Computed values

hydroxyl-covered monoclinic HfO2(-111) with OH densities of 2.3 nm⁻² (terminal) and 2.3 nm⁻² (bridging), C atom (bonded to H, N and C; one of 2 alike) of intact adsorbed pyridine, areal coverage of 0.76 per square nanometer by HSE06 ΔSCF on r2SCAN+rVV10 geometries (remark: its lab check passed, but had no case like this) -> binding energy Eb of the carbon 1s level with respect to the vacuum level of the surface without adsorbates (calibrated to one measured line) 291.46 eV
clean RuAl(110), C atom (bonded to 3 H and Al) of intact adsorbed AlMe2Cl, areal coverage of 1.00 per square nanometer by r2SCAN ΔSCF on r2SCAN+rVV10 geometries (remark: its lab check passed, but had no case like this; at best metastable, as a reacted form is lower) -> C 1s core-level binding energy (CLBE, Fermi-level reference, aligned to one measured peak) 283.04 eV
(0001) surface of β-Si3N4 with NH2 and NH coverages of 6.0 and 6.0 nm⁻², C atom (in C9H24HfN3; bonded to 3 H and N; C-N 1.45 Å) of the adsorbed product of the step N-H* + Hf(NEtMe)4 → N-Hf(NEtMe)3* + HNEtMe, areal coverage of 0.67 per square nanometer by HSE06 ΔSCF on r2SCAN+rVV10 geometries (remark: its lab check passed, but had no case like this; the product may have lower forms) -> binding energy Eb of the carbon 1s level with respect to the vacuum level of the surface without adsorbates (calibrated to one measured line) 289.51 eV
OH-terminated m-ZrO2(-111) (4.5 bridging OH nm⁻²), C atom (in C6H13S; bonded to 2 H, C and S) of reacted HexSH (split into C6H13S (on Zr) and H (on O)), areal coverage of 0.75 per square nanometer by PBEsol ΔSCF on r2SCAN+rVV10 geometries (remark: its lab check passed, but had no case like this; other products may be lower) -> binding energy Eb of the carbon 1s level with respect to the vacuum level of the surface without adsorbates (calibrated to one measured line) 289.43 eV
amorphous Al2O3 with 7.2 OH per nm², C atom (in CO2; bonded to 2 O, and to O of the surface) of reacted CO2 (turned into CHO3 (with OH from the slab, on Al)), coverage 0.90 per nm² by PBEsol ΔSCF on r2SCAN+rVV10 geometries (remark: one small patch, and a learned potential made the glass; the surface is metastable, as it has a lower form; other products may be lower; less sure, as electrons probably drifted into a level that the hole pulls down) -> binding energy Eb of the carbon 1s level with respect to the vacuum level of the surface without adsorbates (calibrated to one measured line) 295.25 eV
clean Si(100)-p(2×2) with buckled dimers, C atom (bonded to 3 H and C; C-C 1.51 Å) of intact adsorbed AlEt3, areal coverage of 0.85 per square nanometer by r2SCAN ΔSCF on r2SCAN+rVV10 geometries (remark: its lab check passed, but had no case like this; at best metastable, as a reacted form is lower) -> binding energy Eb of the carbon 1s level with respect to the vacuum level of the surface without adsorbates (calibrated to one measured line) 289.29 eV
Ir(111)-(2×2) with 0.25 ML of O in fcc sites, C atom (in CH3; bonded to 3 H, and to O of the surface) of reacted AlMeCl2 (split into AlCl2 (on Ir and O) and CH3 (on O)), areal coverage of 0.98 per square nanometer by PBEsol ΔSCF on r2SCAN+rVV10 geometries (remark: its lab check passed, but had no case like this; other products may be lower) -> C 1s core-level binding energy (CLBE, Fermi-level reference, aligned to one measured peak) 285.24 eV
clean MgO(100), C atom (in C5H7O2; bonded to H and 2 C) of reacted acetylacetone (enol) (split into C5H7O2 (on Mg) and H (on O)), areal coverage of 0.71 per square nanometer by HSE06 ΔSCF on r2SCAN+rVV10 geometries (remark: other products may be lower) -> binding energy Eb of the carbon 1s level with respect to the vacuum level of the surface without adsorbates (calibrated to one measured line) 288.34 eV
bare Mo(110), C atom (in C4H4S; bonded to H and 2 C, and to Mo of the surface; C-C 1.43 to 1.44 Å, C-surface Mo 2.25 Å) of reacted thiophene (rearranged), coverage 0.89 per nm² by PBEsol ΔSCF on r2SCAN+rVV10 geometries (remark: its lab check passed, but had no case like this; other products may be lower) -> C 1s core-level binding energy (CLBE, Fermi-level reference, aligned to one measured peak) 284.37 eV
clean W(110), C atom (in C4F3; bonded to F and 2 C, and to W of the surface) of reacted hexafluorobutadiene (split into 3 × F (on W) and C4F3 (on W)), areal coverage of 0.88 per square nanometer by RPBE ΔSCF on r2SCAN+rVV10 geometries (remark: its lab check passed, but had no case like this; other products may be lower) -> C 1s core-level binding energy (CLBE, Fermi-level reference, aligned to one measured peak) 286.15 eV
gaseous trifluoroacetic acid (CF3COOH), C atom (bonded to 3 F and C), isolated-molecule calculation by PBEsol ΔSCF on r2SCAN+rVV10 geometries -> C 1s photoelectron peak position on a vacuum-referenced binding-energy scale calibrated with one experimental line 298.92 eV, EB(C 1s) − EB(C 1s of C bonded to 4 H in gas-phase CH4) 8.08 eV
clean Ru(0001), C atom (in C13H17HfO; bonded to 3 H and C; C-C 1.47 Å) of reacted Hf(MeCp)2Me(OMe) (split into C13H17HfO (on Ru) and CH3 (on Ru)), areal coverage of 0.63 per square nanometer by PBEsol ΔSCF on r2SCAN+rVV10 geometries (remark: its lab check passed, but had no case like this; other products may be lower) -> C 1s core-level binding energy (CLBE, Fermi-level reference, aligned to one measured peak) 284.66 eV